Simulation summary

compound & system & method & remark & result \\
\hline
wurtzite AlN with Si on 8.33% of the cation sites and C on 8.33% of the anion sites & stress-free, one quasi-random Al44Si4C4N44 cell & HSE06 hybrid DFT & not checked against measurements & unit-cell parameter a 3.105 Å; c-axis length 4.969 Å \\
wurtzite AlN with Mg on 8.33% of the cation sites and Si on 8.33% of the cation sites & (0001) film at -3% biaxial strain, one quasi-random Al40Mg4Si4N48 cell & r2SCAN meta-GGA & not checked against measurements & unit-cell parameter a 3.019 Å; c-axis length 5.070 Å \\
polar orthorhombic (Pca21) HfO2 with Ga on 12.5% of the cation sites and Ta on 12.5% of the cation sites & stress-free, one quasi-random Hf24Ga4Ta4O64 cell & r²SCAN+rVV10 & not checked against measurements & unit-cell parameter a 5.250 Å; cell parameter b 4.961 Å; c-axis length 5.010 Å \\
polar orthorhombic (Pca21) Hf$_{0.5}$Zr$_{0.5}$O$_{2}$ with Ce on 6.25% of the cation sites & (111) film, +3% biaxial strain, one Hf$_{15}$Zr$_{15}$Ce$_{2}$O$_{64}$ SQS & DFT-LDA & not checked against measurements & unit-cell parameter a 5.277 Å; cell parameter b 5.093 Å; c-axis length 5.092 Å \\